First-principles data

MgLaPd [P-62m, hexagonal]; GGA-PBEsol; energy of formation: -0.62 eV per atom
Zn7CuO8 [P4/mmm]; HSE06; energy of formation: -1.29 eV per atom
YHfSb [P4/nmm, tetragonal]; r²SCAN; energy of formation: -0.86 eV per atom
Y4SiPTeSe [Imma], C2/m order with 100% unlike pairs; SevenNet-0 (machine-learned potential); energy of formation: -1.39 eV per atom
Ru6In5P [Immm, orthorhombic]; GGA-PBEsol; energy of formation: 0.00 eV per atom
PbMo6C3Ge4 [R3m, rhombohedral]; vdW-DF2 (remark: doubtful: it includes the strain energy of another functional's geometry); energy of formation: 0.70 eV per atom
NaCu3ZrSe2S2 [Cmm2, orthorhombic]; PET-MAD-S 1.6+D3(BJ) (machine-learned potential); energy of formation: -0.86 eV per atom
chalcopyrite LiInSe2 [I-42d]; PET-MAD-S 1.6+D3(BJ) (machine-learned potential); energy of formation: -1.05 eV per atom
TiPd2Au4 [C2/m, monoclinic]; BEEF-vdW; energy of formation: -0.29 eV per atom
K4NiPdS4 [C2/m, monoclinic]; LDA (remark: doubtful: it includes the strain energy of another functional's geometry); energy of formation: -1.00 eV per atom
Cd3Be3S2Se4 [P3m1, trigonal]; r²SCAN; energy of formation: -0.75 eV per atom
Y2Os2CGe2 [C2/m, monoclinic]; LDA (remark: doubtful: it includes the strain energy of another functional's geometry); energy of formation: -0.62 eV per atom
HfTiZr2Se2Te6 [P1, triclinic]; rVV10; energy of formation: -0.88 eV per atom
NiAgPd2Al2 [P3m1, trigonal]; HSE06; energy of formation: -0.64 eV per atom
GeTe2 [P6_3mc, hexagonal]; HSE06 (remark: doubtful: it includes the strain energy of another functional's geometry); energy of formation: 0.11 eV per atom
Be3HgSe4 [P-43m, cubic]; r²SCAN; energy of formation: -0.68 eV per atom
Ca3Mo2O7 [I4/mmm, tetragonal]; HSE06 (remark: doubtful: it includes the strain energy of another functional's geometry); energy of formation: -2.37 eV per atom
IrRh2Fe3Pd2 [Fmmm, orthorhombic]; MACE-MPA-0 (machine-learned potential); energy of formation: 0.00 eV per atom
Cd3Be2Se4Te [Imm2, orthorhombic]; PET-OMAD-S (machine-learned potential); energy of formation: -0.54 eV per atom
Cs2Cd2SbBi [P4mm, tetragonal]; r²SCAN; energy of formation: -0.48 eV per atom
Pb2VO4 [I4/mmm, tetragonal]; GGA-PBEsol; energy of formation: -1.68 eV per atom
Ca2MgSi2O7 [P-42_1m, tetragonal]; GGA-PBEsol; energy of formation: -3.06 eV per atom [observed: formation enthalpy -3865.6 kJ/mol, or -3.3387 eV/atom (akermanite, 298 K, calorimetry)]
Sr2Co3Sb4 [P-4m2]; PET-OMat-S (machine-learned potential); energy of formation: -0.39 eV per atom
CdHg4Se2Te3 [C2/m, monoclinic]; GGA-PBEsol; energy of formation: -0.13 eV per atom